Computed values

r²SCAN+DMFT at 600 K with a fixed double counting predicts that trigonal Ti₄VGe₃ (space group P3̄1m) (double counting: fixed, bands: r2scan, kelvin: 600) has a magnetic-ion contribution to the states at the poorer edge of the DMFT gap (0 if there is no gap or a wide band sets it) of 0.00 %.
r2SCAN meta-GGA predicts that AlZr4N3 (space group Pm-3m) has a formation energy from the elements of -0.99 eV per atom.
r2SCAN meta-GGA gives the (110) tetragonal TiHg surface (space group P4/mmm) an E_surf of 1.37 J/m^2.
r²SCAN+U, under hydrostatic pressure predicts that Bi2WO6 (space group Aea2) has a bulk modulus K under hydrostatic loading of 70.2 GPa.
r2SCAN meta-GGA predicts that the (20-21) surface of NiAs-type PtBi (space group P63/mmc) has an E_surf of 0.78 J/m^2.
r2SCAN meta-GGA gives Eu5Nb4O15 (space group P-3m1) a ρ_calc of 7.24 g/cm3, an energy above the convex hull of competing phases of 16 meV/atom, an E_coh per atom of 6.48 eV per atom and a DOS at E_F of 0.42 per eV per atom.
r²SCAN+rVV10 predicts that orthorhombic tin monotelluride (space group Cmcm) has a formation energy from the elements of -0.26 eV per atom. In experiments on SnTe (NaCl structure (B1), Fm-3m), the formation enthalpy is -61.2 kJ/mol (298 K).
r2SCAN meta-GGA gives orthorhombic Mg₂Al₄Si₅O₁₈ (space group Cccm) a calculated energy band gap of 5.62 eV.
OFR2 predicts that monoclinic MoRu₂ (space group C2/m) has a magnetization M of 0.00 μB/atom.
r²SCAN+rVV10 predicts that the (101) chalcopyrite silver aluminum ditelluride surface has an E_surf of 0.45 J/m^2.
r²SCAN+U+rVV10 predicts that CuMn2O6 (space group P-31m) has a formation energy from the elements of -1.26 eV per atom.
r2SCAN meta-GGA predicts that cubic K₆MgCl₈ (space group Fm3̄m) has an average volume per atom of 31.7 Å3/atom.
HSE06 hybrid DFT gives FeSiO3 (space group C2/c) a calculated energy band gap of 3.26 eV.
r²SCAN+DMFT at 600 K with a fixed double counting, paramagnetic gives monoclinic Ti₄C₂O (space group C2/m) an E_g (DMFT, paramagnetic) of 0.0 eV, a DMFT mass renormalization of 1.13, an equal-time local moment from DMFT of 1.526 μB and a DMFT persistent local moment of 0.06 μB.
r²SCAN+U gives rhombohedral CaMn₂SnO₆ (space group R3) an average volume per atom of 11.6 Å3/atom.
r2SCAN meta-GGA gives the (10-11) surface of CaMg2As2 (space group P-3m1) an IP of 3.99 eV.